SiO₂/4H-SiC (polar faces), Si atom (bonded to 4 O at 1.61 to 1.65 Å; 1.5 Å into the amorphous SiO2 from the interface at the C face (000-1) of 4H-SiC) in a stack by HSE06 ΔSCF (remark: atoms' shifts narrowly missed their lab check; one small model of the interface; the frozen core made Si's shifts 12% too large in test molecules; includes this model's interface dipole) => core-level Si 2p binding-energy shift (relative to the mean line inside the 4H-SiC) 2.26 eV
diamond cubic silicon, Au interstitial defect, charge +1, atom: Si with 4 Si at 2.32 to 2.57 Å and 1 Au at 2.45 Å, 2.4 Å from the defect by PBEsol ΔSCF on r²SCAN geometries (remark: such values missed their lab check; one k-point can split like atoms by about 0.3 eV; the frozen core may make Si's shifts 10 to 20% too large) => core-level Si 2p binding-energy shift (relative to the perfect crystal) 0.56 eV
SiO₂/Si(001) stack, Si atom (bonded to 1 N at 1.82 Å and 3 Si at 2.35 to 2.43 Å; bonded to the added N; 5.0 Å into the Si from the interface) at N on Si's site with added H (charge 0; 3.5 Å into the Si from the interface) in a stack by PBEsol ΔSCF on HSE06 geometries (remark: atoms' shifts narrowly missed their lab check; one small model of the interface; the frozen core made Si's shifts 12% too large in test molecules) => core-level Si 2p binding-energy shift (relative to the mean line inside the Si without the defect) 0.85 eV, initial-state part of the Si 2p shift (relative to the mean line inside the Si without the defect) 0.76 eV, final-state (screening) part of the Si 2p shift (relative to the mean line inside the Si without the defect) 0.09 eV
HfO₂/SiO₂ (IL)/Si(110), Si atom (bonded to 1 O at 1.96 Å and 3 Si at 2.33 to 2.44 Å; 0.0 Å from the defect's centre; 0.5 Å into the Si from the Si/SiO2 interface at the channel's upper face) at a Si dangling bond (backed by three Si, a centre of the Pb family) (charge +1; 0.5 Å into the Si from the Si/SiO2 interface at the channel's upper face) in a stack by HSE06 ΔSCF (remark: atoms' shifts narrowly missed their lab check; one small model of the interface; the frozen core made Si's shifts 12% too large in test molecules) => core-level Si 2p binding-energy shift (relative to the mean line inside the Si without the defect) 1.54 eV